Compound & Space group & System & Functional & Result \\
\hline
Mg3PdGa3(20-1) surface & #12 & top layer Mg, then Mg and Mg & r2SCAN & displacement of surface magnesium atoms away from the middle of the slab -0.33 angstrom \\
ErCu2Si2 & I4/mmm & (101) surface, ending in half a plane of Er over Cu & r2SCAN & displacement of surface erbium atoms away from the middle of the slab -0.31 angstrom \\
TiWN2(110) surface & #123 & top layer TiWN2, then TiWN2 & r2SCAN & displacement of surface tungsten atoms away from the middle of the slab -0.15 angstrom; displacement of surface titanium atoms away from the middle of the slab -0.11 angstrom \\
MnNbO4(100) surface & #12 & top layer O, then Nb & r2SCAN+U & displacement of surface oxygen atoms away from the middle of the slab -0.34 angstrom \\
CaZnSbF(101) surface & #129 & top layer Ca, then ZnF & r2SCAN & displacement of surface calcium atoms away from the middle of the slab -0.47 angstrom \\
alpha-Sn & Fd-3m & (111) surface, ending in Sn over Sn & r2SCAN & displacement of surface tin atoms away from the middle of the slab 0.04 angstrom \\
HoCo2In(100) surface & #51 & top layer half a plane of Co, then HoCoIn & r2SCAN & displacement of surface cobalt atoms away from the middle of the slab -0.19 angstrom \\
MgVO3(010) surface & #63 & top layer O, then MgV & r2SCAN+U & displacement of surface oxygen atoms away from the middle of the slab -0.03 angstrom \\